First-principles data

monoclinic zirconia, defect pair of C substituting for O and Si substituting for Zr, charge -1, spin 1/2, on the O site with 4 Zr at a mean 2.21 Å, about C1 symmetry, nucleus: Si with 3 O at 1.66 to 1.73 Å and 1 C at 1.86 Å, part of the defect, 1.86 Å from the atom with the most spin
functional: r²SCAN on HSE06 geometries
remark: this charge is never the stable one
spin-up minus spin-down electron count in the atom's Voronoi cell: 0.001 electrons

ferroelectric orthorhombic hafnium oxide, defect pair of Zr substituting for Hf and Zr substituting for Hf, charge -1, spin 1/2, about C1 symmetry, nucleus: Hf with 7 O at 2.04 to 2.27 Å, 3.52 Å from the atom with the most spin
functional: PBEsol on HSE06 geometries
remark: the electron may be partly the host's own
spin-up minus spin-down electron count in the atom's Voronoi cell: 0.003 electrons

4H-silicon carbide, defect pair of P substituting for C and vanadium substituting for Si, 4H polytype, charge 0, spin 1, on the quasi-cubic site of C and the quasi-cubic site of Si, about C3v symmetry, nucleus: Si with 4 C at 1.84 to 1.90 Å, 3.17 Å from the atom with the most spin, mean of 6 alike
functional: r²SCAN on HSE06 geometries
spin-up minus spin-down electron count in the atom's Voronoi cell: 0.007 electrons

diamond cubic silicon [Fd$\bar{3}$m], defect pair of Au at a substitutional site and interstitial Fe, charge +1, spin 1, about Cs symmetry, nucleus: Si with 4 Si at 2.35 to 2.41 Å and 1 Fe at 2.66 Å, 2.66 Å from the atom with the most spin
functional: HSE06
remark: may be spin-contaminated
spin-up minus spin-down electron count in the atom's Voronoi cell: 0.009 electrons
atomic s spin population ρ$_s$ (PAW sphere): 0.001 electrons
spin-up minus spin-down p occupation in the atom's PAW sphere: 0.005 electrons

ordered Hf$_{0.5}$Zr$_{0.5}$O$_2$ [Pc], defect pair of Al substituting for Zr and F substituting for O, polar orthorhombic phase, Hf and Zr in alternate (001) planes, charge -1, spin 1/2, on the O site with 1 Hf and 2 Zr at a mean 2.11 Å, about C1 symmetry, nucleus: Zr with 7 O at 2.06 to 2.29 Å, 3.49 Å from the atom with the most spin
functional: PBEsol on HSE06 geometries
spin-up minus spin-down electron count in the atom's Voronoi cell: 0.084 electrons

diamond-cubic Ge [Fd-3m], In on Ge's site next to a vacancy of Ge, at the measured lattice, charge 0, spin 1/2, about C2h symmetry, nucleus: In with 6 Ge at 2.87 to 2.90 Å, part of the defect, 2.87 Å from the atom with the most spin
functional: PBEsol on HSE06 geometries
remark: probably depends on the cell's size; sensitive to the k-mesh
spin-up minus spin-down electron count in the atom's Voronoi cell: 0.009 electrons

zincblende Si$_{0.5}$Ge$_{0.5}$, interstitial vanadium, an ordered alloy, charge +2, spin 3/2, about Td symmetry, nucleus: V with 4 Si at 2.51 Å and 6 Ge at 2.81 to 2.82 Å, part of the defect and with the most spin
functional: DD-PBE0 on HSE06 geometries
spin-up minus spin-down electron count in the atom's Voronoi cell: 2.251 electrons

wurtzite aluminum nitride, defect pair of B substituting for Al and S substituting for N, charge 0, spin 1/2, about Cs symmetry, nucleus: Al with 4 N at 1.87 to 1.93 Å, 3.09 Å from the atom with the most spin, mean of 2 alike
functional: PBEsol on HSE06 geometries
remark: this charge is never the stable one
spin-up minus spin-down electron count in the atom's Voronoi cell: 0.015 electrons